DFT results

When orthorhombic IrInSn<sub>2</sub> [#63] is calculated with r²SCAN, the elastic stiffness constant C<sub>44</sub> is 54.8 GPa, the elastic stiffness constant C<sub>55</sub> is 49.5 GPa and the elastic stiffness constant C<sub>66</sub> is 26.1 GPa.